crystal, system, theory, remark, result
N2 adsorbed on the Si/Ti-terminated Ti5Si3(0001) surface, -, RPBE//rev-vdW-DF2, the same calculation in rev-vdW-DF2 missed its lab check; the program warned about an electronic state, energy of adsorption (negative = exothermic) -1.49 eV; ΔE_form (ref. NH3(g) and H2(g)) 0.12 eV
Ru(acac)2(CO)2 adsorbed on Ru(0001) precovered with 5.0 CH3 per nm², "1.59 nm² cell, acac: acetylacetonate", rev-vdW-DF2, this method missed its lab check on clean surfaces, energy of adsorption (negative = exothermic) -1.53 eV; adsorption energy difference from the bare surface (positive if weaker) 1.35 eV
WF6 adsorbed on Si-terminated tetragonal WSi2(112) precovered with 7.2 H per nm², 1.24 nm² cell, optB88-vdW//rev-vdW-DF2, "the same calculation in rev-vdW-DF2 missed its lab check on clean surfaces; the layer rearranges into a higher form than its reference, and a lower one may exist", energy of adsorption (negative = exothermic) -0.75 eV; adsorption energy difference from the bare surface (positive if weaker) 0.38 eV
CH3NCH2/Al-terminated Al3Ta(110) with an O precoverage of 8.6 nm⁻², in-plane cell area 1.4 nm², RPBE//rev-vdW-DF2, the same calculation in rev-vdW-DF2 missed its lab check on clean surfaces; the surface itself rearranges; the layer has a lower arrangement that the search missed; the search may have missed a lower arrangement of the layer, energy of adsorption (negative = exothermic) -1.09 eV